| compound | symmetry | system | theory | remark | result |
|---|---|---|---|---|---|
| CdGeN2 | I-42d, #122 | N_{i} center, in equilibrium with the phases into which the crystal would decompose | r2SCAN with HSE06 band edges | further charges may be stable | ΔEf(q = +3) with the Fermi energy at the VBM 0.86 eV; ΔEf(q = +2) with the Fermi energy at the VBM 1.11 eV |
| a-Si42.86N57.14 | - | C_{i} center, mean over sites | hybrid DFT (HSE06) | this method missed its lab check in oxides; a learned potential made the glass | vertical charge transition level above the VBM, charge -1 to -2 3.58 eV; vertical charge transition level below the CBM, charge -1 to -2 0.69 eV; vertical charge transition level above the VBM, charge -2 to -1 0.83 eV; vertical charge transition level below the CBM, charge -2 to -1 3.47 eV |
| Al4RhLa2Ge2 | I4/mmm, #139 | - | DFT (r2SCAN) | - | distance to the convex hull 3 meV/atom; atomisation energy per atom 4.76 eV atom⁻¹; density of states at the Fermi level 0.34 per eV per atom; bare Sommerfeld coefficient 7.29 mJ/(mol K²) |
| Zr2IrGe2 | C2/m | 193Ir Mössbauer spectrum | DFT (r2SCAN) | - | quadrupole splitting ΔEQ of Ir 2.28 mm/s; principal component of the electric field gradient at the iridium site 13.8 ×10²¹ V/m²; iridium electric field gradient (EFG) asymmetry parameter 0.67 |
| Au2PdLa6C | P2_1/c, #14 | - | DFT (r2SCAN) | - | principal component of the electric field gradient at the gold site 15.8 ×10²¹ V/m²; gold electric field gradient (EFG) asymmetry parameter 0.94 |
| Au2IrMg4 | R-3m, #166 | Au-197 Moessbauer spectrometry | DFT (r2SCAN) | - | quadrupole splitting ΔEQ of Au -0.57 mm/s; principal component of the electric field gradient at the gold site -5.42 ×10²¹ V/m²; gold electric field gradient (EFG) asymmetry parameter 0.00 |
| Al2Fe3 | Fdd2, #43 | - | r2SCAN+SOC | - | orbital magnetic moment of aluminum with spins along the a axis -0.002 μ_B; orbital contribution to the Al magnetic moment with spins oriented along the c axis -0.003 μ_B |
| antifluorite K2S(111)/orthorhombic PbCl2(001) junction | - | - | r2SCAN+rVV10 with HSE06 band edges | this method missed its lab check | CBM of K2S relative to PbCl2 1.11 eV |
| Rh8Zn5B4 | Cmmm | - | r2SCAN+SOC | The undoped crystal's own electrons and holes change the coefficient by 10 μV/K or more up to 10²¹ per cm³ at 300 K, up to 10²¹ at 600 K and up to 10²¹ at 900 K, and the second set's often at heavier doping and lower temperature too. Those values hang on the overlap, and on giving electrons and holes the same relaxation time. r2SCAN can close a real gap | intrinsic c-axis thermopower at 300 K 6 μV K⁻¹ |
| Bi3Mg3La | R-3, #148 | H_{i} center | DD-RSH-CAM | - | (0/1−) level relative to the valence band maximum 0.01 eV; (0/1−) level's depth below the conduction band minimum 0.92 eV |
| Ca2BaS3 | P-3m1, #164 | free holes | r2SCAN+SOC | - | thermoelectric power (TEP) at 300 K with doping of 1e+21 per cubic centimetre 63 μV K⁻¹ |
| a-W25O75 | - | H_{i} center, mean over sites | DFT (r2SCAN) | the same calculation in HSE06 failed its lab check; a learned potential made the glass | (1+/0) level relative to the valence band maximum 2.61 eV; (0/1−) level relative to the valence band maximum 2.69 eV; (1+/1−) level relative to the valence band maximum 2.65 eV |
| KSbClF3 | Pbca | - | DFT (r2SCAN) | - | αe 10.3 |
| IrW2B2 | Immm, #71 | Ir-193 Moessbauer spectrometry | DFT (r2SCAN) | - | quadrupole splitting ΔEQ of Ir 0.51 mm/s; principal component of the electric field gradient at the iridium site 3.14 ×10²¹ V/m²; iridium electric field gradient (EFG) asymmetry parameter 0.53 |
| Au2ZnF8 | P2_1/c, #14 | Fe_{Zn} center, in the growth that favours it most | r2SCAN with HSE06 band edges | - | formation energy (EF = Eg/2) 0.55 eV |
| cubic Hf3N4 | I-43d, #220 | Nb_{Hf} center, in equilibrium with the phases into which the crystal would decompose | r2SCAN with HSE06 band edges | - | formation energy (EF = Eg/2) 0.39 eV |